Calculated properties

Calculations on Fe<sub>6</sub>BSi<sub>2</sub> (P-62m) with PBEsol yield a density of states within about 0.4 eV of the Fermi level of 0.705 states/eV per atom, a spin polarisation near the Fermi level of -39.54 %, a shear modulus (Hill average) of 99.91 GPa, a Young's modulus (Hill average) of 260.6 GPa, an elastic constant C11 of 356.0 GPa and an elastic constant C12 of 185.0 GPa.

Calculations on LaRuGeSi2 (Fmm2) with MN15-L yield a density of states within about 0.4 eV of the Fermi level of 0.355 states/eV per atom.

With r2SCAN+rVV10+SOC, we obtain for B<sub>2</sub>Al<sub>4</sub>N<sub>3</sub>As<sub>3</sub> (P3m1) a density of states within about 0.4 eV of the Fermi level of 0.179 states/eV per atom.

Calculations on Nb<sub>6</sub>Cu<sub>3</sub>Ag (Amm2) with r2SCAN yield a density of states within about 0.4 eV of the Fermi level of 0.575 states/eV per atom, a highest zone-centre vibration of the computed cell of 249.6 cm⁻¹ and an energy of mixing from Nb3Cu2 and Nb3Ag2 in the I4/mmm structure of 18.08 meV/atom.

With WC, we obtain for HfTiNi<sub>3</sub>W (R3m) a density of states within about 0.4 eV of the Fermi level of 1.186 states/eV per atom.

Calculations on ZrMo5C6 (P4/mmm) with HSE12 yield a density of states within about 0.4 eV of the Fermi level of 0.427 states/eV per atom.

With r2SCAN+D3(BJ), we obtain for A15 V<sub>3</sub>Sn a density of states within about 0.4 eV of the Fermi level of 1.259 states/eV per atom.

With SG4, we obtain for CaLa<sub>3</sub>Pd<sub>2</sub>Zn<sub>4</sub> (C2) a density of states within about 0.4 eV of the Fermi level of 0.653 states/eV per atom and an energy of mixing from Ca2PdZn2 and La2PdZn2 in the Immm structure of 6.727 meV/atom.

Calculations on La<sub>2</sub>SbTe (C2/m) with N12 yield a density of states within about 0.4 eV of the Fermi level of 0.758 states/eV per atom.

With r2SCAN+rVV10, we obtain for TaMoIr<sub>10</sub> (C2/m) a density of states within about 0.4 eV of the Fermi level of 0.621 states/eV per atom.

Calculations on BaLuPd<sub>2</sub>P<sub>2</sub> (C2/m) with HISS yield a density of states within about 0.4 eV of the Fermi level of 0.191 states/eV per atom.

Calculations on PdPt<sub>3</sub>Sn<sub>4</sub> (Pm) with revTPSS yield a density of states within about 0.4 eV of the Fermi level of 0.277 states/eV per atom.

Calculations on SnC<sub>3</sub>Si<sub>6</sub> (Cm) with HSE06 yield a density of states within about 0.4 eV of the Fermi level of 0.044 states/eV per atom.

Calculations on CNb2 (P-3m1) with vdW-DF-cx yield a density of states within about 0.4 eV of the Fermi level of 0.526 states/eV per atom.

With LDA, we obtain for GeIn<sub>4</sub>STe<sub>6</sub> (P-3m1) (with the lattice vectors of GeAs<sub>4</sub>STe<sub>6</sub>) a density of states within about 0.4 eV of the Fermi level of 0.371 states/eV per atom.

Calculations on BaAl<sub>3</sub>Si (I4mm) with MS2 yield a density of states within about 0.4 eV of the Fermi level of 0.334 states/eV per atom.

Calculations on SrZn<sub>2</sub> (Imma) (with the lattice vectors of SrAl<sub>2</sub>) with PBEsol yield a density of states within about 0.4 eV of the Fermi level of 0.655 states/eV per atom and a resistivity times mean free path, ρλ (mean over directions) of 20.32 10⁻¹⁶ Ω m².

With LDA, we obtain for Ru<sub>2</sub>CuPtO<sub>8</sub> (Immm) (-1% (100) biaxial strain) a density of states within about 0.4 eV of the Fermi level of 0.630 states/eV per atom.

Calculations on V<sub>6</sub>Mo<sub>3</sub>ZnW<sub>2</sub> (Immm) with r2SCAN+SOC yield a density of states within about 0.4 eV of the Fermi level of 0.770 states/eV per atom.

With HSE06, we obtain for Zr<sub>8</sub>Co<sub>3</sub>Ni (P422) a density of states within about 0.4 eV of the Fermi level of 0.741 states/eV per atom, a highest zone-centre vibration of the computed cell of 230.7 cm⁻¹ and an energy of mixing from Zr2Co and Zr2Ni in the I4/mcm structure of 6.405 meV/atom.

Calculations on Nb<sub>5</sub>W (Cmmm) with HSEsol yield a density of states within about 0.4 eV of the Fermi level of 0.952 states/eV per atom.

With LDA, we obtain for ZrV2N3 (P4/mmm) a density of states within about 0.4 eV of the Fermi level of 0.883 states/eV per atom, a spin polarisation near the Fermi level of 2.84 % and a largest spin moment on one atom of 0.343 μB.

Calculations on Ti<sub>3</sub>Mo<sub>2</sub>WGe<sub>2</sub>Si (Amm2) with r2SCAN-L yield a density of states within about 0.4 eV of the Fermi level of 0.764 states/eV per atom and an energy of mixing from Ti3Mo3Ge2Si and Ti3W3Ge2Si in the P-62m structure of -1.266 meV/atom.

Calculations on Mg<sub>3</sub>Ir<sub>2</sub>Ag (P4/mmm) with HSE06 yield a density of states within about 0.4 eV of the Fermi level of 0.252 states/eV per atom.

With r2SCAN, we obtain for ZrSe (P4/nmm) a density of states within about 0.4 eV of the Fermi level of 0.559 states/eV per atom.

Calculations on La<sub>2</sub>Ru<sub>4</sub>SiGe<sub>3</sub>N<sub>2</sub> (Amm2) with BEEF-vdW yield a density of states within about 0.4 eV of the Fermi level of 0.529 states/eV per atom.

With GAM, we obtain for LaCuZn<sub>2</sub>Ge (Fmm2) a density of states within about 0.4 eV of the Fermi level of 0.458 states/eV per atom.

Calculations on Hf<sub>4</sub>GeC<sub>3</sub> (Pm-3m) with MGGAC yield a density of states within about 0.4 eV of the Fermi level of 0.128 states/eV per atom.

Calculations on Mn<sub>4</sub>Co<sub>4</sub>BiSb<sub>3</sub> (P-43m) (with the lattice vectors of Mn<sub>4</sub>Rh<sub>4</sub>BiSb<sub>3</sub>) with AM05 yield a density of states within about 0.4 eV of the Fermi level of 0.876 states/eV per atom, a spin polarisation near the Fermi level of 47.02 % and a largest spin moment on one atom of 3.574 μB.

Calculations on Y6Zn3AlGa2 (Immm) (+1.2% uniaxial strain along [001]) with r2SCAN yield a density of states within about 0.4 eV of the Fermi level of 0.563 states/eV per atom, an energy relative to the unstrained cell of 1.123 meV/atom and a uniaxial stress, positive in tension of 1.324 GPa.

With HSE06, we obtain for ZrTaAg (P4/nmm) a density of states within about 0.4 eV of the Fermi level of 0.712 states/eV per atom.

With OFR2, we obtain for V<sub>3</sub>Mo<sub>3</sub>Ni<sub>2</sub> (R32) a density of states within about 0.4 eV of the Fermi level of 1.164 states/eV per atom, a spin polarisation near the Fermi level of 5.71 % and a largest spin moment on one atom of 0.332 μB.